Calculated properties

## InGa3Se6 in P31
r²SCAN+rVV10 results
magnetic moment: 0.00 Bohr magnetons per atom

## monoclinic MnSi in No. 14
DFT (r2SCAN) results
theoretical density: 5.88 g/cm3
energy relative to competing phases: 92 meV per atom
cohesive energy per atom: 4.19 eV atom⁻¹
total DOS at the Fermi energy: 0.46 per eV per atom
experiment: MnSi (cubic, P213): density 5.9 g/cm³

## cubic NiMnGe(110) in No. 216
DFT (r2SCAN) results
vacuum work function: 4.37 eV

## monoclinic V₂TiS₇ in No. 11
r²SCAN+rVV10 results
cell volume per atom: 18.7 Å^3/atom

## tetragonal Cu₄Ru₂Si in No. 139
DFT (r2SCAN) results
theoretical density: 9.49 g/cm3
energy relative to competing phases: 100 meV per atom
cohesive energy per atom: 4.78 eV atom⁻¹
total DOS at the Fermi energy: 0.65 per eV per atom

## orthorhombic TiMn₂Te₄ in No. 65, double counting: fixed, bands: pbesol, kelvin: 600
PBEsol+DMFT at 600 K with a fixed double counting, paramagnetic results
charge gap of the paramagnetic DMFT solution: 0.0 eV
largest persistent on-site moment along one axis in the paramagnetic DMFT solution: 4.16 Bohr magnetons
largest equal-time local moment along one axis in DMFT: 4.23 Bohr magnetons

## monoclinic BeSr₂Ba₂O₅ in No. 12
DFT (r2SCAN) results
magnetic moment: 0.00 Bohr magnetons per atom

## sarcopside-type Ni₃P₂O₈
r²SCAN+U results
remark: the magnetic order is undecided
maximum atomic magnetic moment μ_max: 1.72 Bohr magnetons
magnetization: 0.17 T
energy by which FM order is favored over the best competing order: -5 meV per magnetic atom